{"compound": "H interstitial in amorphous In-W-O (In:W = 14:1)", "system": "156-atom sample no. 6, Fermi level at the conduction band minimum, against ½H2", "method": "HSE06", "remark": "a learned potential made the glass; the activation energy is too high, to judge by measurements on In-Ga-Zn oxides", "formation plus migration energy for long-range diffusion, from the lowest-energy site, charge state +1 [eV]": -0.07}
{"compound": "a-InGaZnO4 (cooled at 3 K/ps) with interstitial H", "system": "168-atom sample no. 6, Fermi level at the conduction band minimum, against ½H2", "method": "r²SCAN", "remark": "a learned potential made the glass; the activation energy is too high, to judge by measurements", "formation plus migration energy for long-range diffusion, from the lowest-energy site, charge state +1 [eV]": -0.06}
{"compound": "H interstitial in amorphous In-Ti-O (In:Ti = 5:1)", "system": "155-atom sample no. 1, Fermi level at the conduction band minimum, against ½H2", "method": "HSE06 (relaxed in HSE06)", "remark": "a learned potential made the glass; the activation energy is too high, to judge by measurements on In-Ga-Zn oxides; the highest saddle's energy is only estimated", "formation plus migration energy for long-range diffusion, from the lowest-energy site, charge state +1 [eV]": 0.17}
{"compound": "a-In-Ga-Mg-O (In:Ga:Mg = 1:1:1) containing an H_i defect", "system": "mean over samples, Fermi level at the conduction band minimum, against ½H2", "method": "r²SCAN", "remark": "a learned potential made the glass; the activation energy is too high, to judge by measurements on In-Ga-Zn oxides", "formation plus migration energy for long-range diffusion, from the lowest-energy site, charge state +1 [eV]": 0.56}